{"compound": "Hf3SSe3Te2", "space_group": "P3m1, No. 156", "method": "rVV10", "formation energy [eV per atom]": -1.16}
{"compound": "Sn2CuBa", "space_group": "R-3m, No. 166", "method": "r²SCAN", "formation energy [eV per atom]": -0.42}
{"compound": "InAgTi3Zr3", "space_group": "R3, No. 146", "method": "r²SCAN", "formation energy [eV per atom]": -0.10}
{"compound": "ordered Hf0.5Zr0.5Ag", "space_group": "P4mm, No. 99", "method": "WC", "formation energy [eV per atom]": -0.16}
{"compound": "Ir2TaHf", "space_group": "Pm, No. 6", "method": "PBEsol", "formation energy [eV per atom]": -0.71}
{"compound": "CaNi2PdZn2", "space_group": "P-3m1", "method": "LDA", "remark": "doubtful: it includes the strain energy of another functional's geometry", "formation energy [eV per atom]": -0.27}
{"compound": "WSnCaO6", "space_group": "P312, No. 149", "method": "PBEsol", "formation energy [eV per atom]": -2.27}
{"compound": "In2ScY2", "space_group": "Immm, No. 71", "method": "AM05", "remark": "doubtful: it includes the strain energy of another functional's geometry", "formation energy [eV per atom]": -0.40}
{"compound": "CuPtMg2", "space_group": "P4/mmm, No. 123", "method": "r²SCAN", "formation energy [eV per atom]": -0.50}
{"compound": "Pt2Ni2W", "space_group": "C2/m, No. 12", "method": "LDA", "formation energy [eV per atom]": -0.26}
{"compound": "Al3Ga4P3Sb4", "space_group": "R3m, No. 160", "method": "r2SCAN+D4", "formation energy [eV per atom]": -0.30}
{"compound": "AlBrI2", "space_group": "P-1, No. 2", "method": "r2SCAN+D3(BJ)", "formation energy [eV per atom]": -1.15}
{"compound": "Pt3NiCo5", "space_group": "P31m, No. 157", "method": "r2SCAN+rVV10", "formation energy [eV per atom]": -0.02}
{"compound": "Ti4NiPd", "space_group": "P4/mmm", "method": "HSE06", "formation energy [eV per atom]": -0.39}
{"compound": "PbNb2GaSb2", "space_group": "P-4m2", "method": "MS2", "remark": "doubtful: it includes the strain energy of another functional's geometry", "formation energy [eV per atom]": -0.22}
{"compound": "AgYSe2", "space_group": "Pmm2, No. 25", "method": "MS0", "formation energy [eV per atom]": -1.21}
{"compound": "CrHf2N", "space_group": "P63/mmc, No. 194", "method": "HSE06", "remark": "not the ground state; doubtful", "formation energy [eV per atom]": -0.73}
{"compound": "ReIr3", "space_group": "P63/mmc", "method": "HSE06", "formation energy [eV per atom]": -0.16}
{"compound": "GaCaN", "space_group": "P4/nmm, No. 129", "method": "r²SCAN", "formation energy [eV per atom]": -0.86}
{"compound": "Cd3MgSTe3", "space_group": "P3m1, No. 156", "method": "LDA", "formation energy [eV per atom]": -0.57}
{"compound": "VHf2CN2", "space_group": "Imm2, No. 44", "method": "r²SCAN", "remark": "not the ground state; doubtful", "formation energy [eV per atom]": -1.40}
{"compound": "AlIn4As4Sb", "space_group": "R3m, No. 160", "method": "r²SCAN", "formation energy [eV per atom]": -0.37}
{"compound": "Nb3TiS8", "space_group": "R3m, No. 160", "method": "HSE06+D3(BJ)", "formation energy [eV per atom]": -1.31}
{"compound": "ordered In0.75Al0.25As", "space_group": "P-43m, No. 215", "method": "PBEsol", "formation energy [eV per atom]": -0.25}
{"compound": "Y2Rh2Cu", "space_group": "Immm", "method": "AM05", "remark": "doubtful: it includes the strain energy of another functional's geometry", "formation energy [eV per atom]": -0.59}
{"compound": "Al2Cu3", "space_group": "I4/mmm, No. 139", "method": "r²SCAN", "formation energy [eV per atom]": -0.22, "lab value": "Al2Cu3 (phase not stated): formation enthalpy = -26.2 kcal/mol (298 K)"}
{"compound": "Ca2SF2", "space_group": "P-3m1, No. 164", "method": "r²SCAN", "formation energy [eV per atom]": -3.51}
{"compound": "SnRh2Cd", "space_group": "Fm-3m, No. 225", "method": "PET-OMAD-S (machine-learned potential)", "formation energy [eV per atom]": -0.37}
{"compound": "Ca2Cu3Ga", "space_group": "Cm", "method": "BEEF-vdW", "formation energy [eV per atom]": -0.25}
{"compound": "InScGaN3", "space_group": "P2/m, No. 10", "method": "PBEsol", "formation energy [eV per atom]": -0.60}
{"compound": "Pd5Ge", "space_group": "C2/m", "method": "AM05", "remark": "doubtful: it includes the strain energy of another functional's geometry", "formation energy [eV per atom]": -0.30}
{"compound": "Ba3OTe2", "space_group": "P-3m1, No. 164", "method": "MS0", "formation energy [eV per atom]": -2.02}